First-principles data

r2SCAN+D3(BJ) predicts that InGaS₂ in P3m1 has a C13 of 10.60 GPa, a C33 of 37.61 GPa, a C44 of 9.55 GPa and a Hill-averaged Poisson ratio of 0.260.
DFT (r2SCAN) predicts that ytterbium oxide selenide (Yb₂O₂Se) in P-3m1 (at 3 gigapascals) has a C13 of 90.99 GPa, a C33 of 249.0 GPa, a C44 of 93.60 GPa, a Hill-averaged Poisson ratio of 0.268, a longitudinal sound speed in the polycrystalline material of 5.106 km s⁻¹ and a transverse wave speed cT in a polycrystalline solid of 2.873 km s⁻¹.
DFT (r2SCAN) predicts that Ni2CuSb in P4/mmm has a C13 of 137.9 GPa, a C33 of 220.0 GPa, a C44 of 73.31 GPa, a Hill-averaged Poisson ratio of 0.344, a longitudinal sound speed in the polycrystalline material of 4.995 km s⁻¹ and a transverse wave speed cT in a polycrystalline solid of 2.434 km s⁻¹.
DFT-PBEsol gives Zr₃Pt₄P₄ in I-42m a C13 of 113.3 GPa, a C33 of 166.5 GPa, a C44 of 51.63 GPa, a Hill-averaged Poisson ratio of 0.365, a longitudinal sound speed in the polycrystalline material of 4.450 km s⁻¹ and a transverse wave speed cT in a polycrystalline solid of 2.054 km s⁻¹.
DFT-PBEsol gives Tl₂CdSiS₄ in I-42m a C13 of 19.06 GPa, a C33 of 97.52 GPa, a C44 of 8.05 GPa, a Hill-averaged Poisson ratio of 0.341, a longitudinal sound speed in the polycrystalline material of 2.931 km s⁻¹ and a transverse wave speed cT in a polycrystalline solid of 1.439 km s⁻¹.
SOGGA gives Ca₂LaTaO₆ in R-3 a C13 of 75.81 GPa, a C33 of 192.8 GPa, a C44 of 58.76 GPa, a Hill-averaged Poisson ratio of 0.297, a longitudinal sound speed in the polycrystalline material of 6.132 km s⁻¹ and a transverse wave speed cT in a polycrystalline solid of 3.296 km s⁻¹.
DFT-PBEsol gives NbRhNi2 in P4/mmm a C13 of 179.9 GPa, a C33 of 357.5 GPa, a C44 of 149.1 GPa, a Hill-averaged Poisson ratio of 0.290, a longitudinal sound speed in the polycrystalline material of 6.334 km s⁻¹ and a transverse wave speed cT in a polycrystalline solid of 3.445 km s⁻¹.
DFT (r2SCAN) predicts that Ti2Mn2Co2GaAl in P-4m2 (remark: doubtful) has a C13 of 110.7 GPa, a C33 of 156.8 GPa, a C44 of 100.2 GPa, a largest on-site spin moment of 3.596 Bohr magnetons, an orbital moment m_orb of the most strongly magnetic element of 0.022 Bohr magnetons and a Hill-averaged Poisson ratio of 0.304.
hybrid DFT (HSE06) predicts that ZrIn₂Ga in I4/mmm has a C13 of 42.55 GPa, a C33 of 173.1 GPa, a C44 of 67.42 GPa, a Hill-averaged Poisson ratio of 0.216, a longitudinal sound speed in the polycrystalline material of 4.787 km s⁻¹ and a transverse wave speed cT in a polycrystalline solid of 2.882 km s⁻¹.
DFT (r2SCAN) predicts that MgCdSe₂ in P-4m2 has a C13 of 44.95 GPa, a C33 of 61.90 GPa, a C44 of 24.22 GPa, a Hill-averaged Poisson ratio of 0.355, a longitudinal sound speed in the polycrystalline material of 4.053 km s⁻¹ and a transverse wave speed cT in a polycrystalline solid of 1.923 km s⁻¹.
DFT (r2SCAN) predicts that titanium(II) selenide (TiSe) in P-6m2 (constrained to the ZrSe lattice) has a C13 of 17.98 GPa, a C33 of 153.4 GPa, a C44 of 59.46 GPa, a Hill-averaged Poisson ratio of 0.131, a longitudinal sound speed in the polycrystalline material of 4.888 km s⁻¹ and a transverse wave speed cT in a polycrystalline solid of 3.186 km s⁻¹.
DFT-PBEsol predicts that Al₄BP₅ in I-4m2 has a C13 of 70.66 GPa, a C33 of 166.8 GPa, a C44 of 63.58 GPa, a Hill-averaged Poisson ratio of 0.271, a Vickers hardness predicted by an empirical model of 7.843 GPa and a longitudinal sound speed in the polycrystalline material of 8.212 km s⁻¹.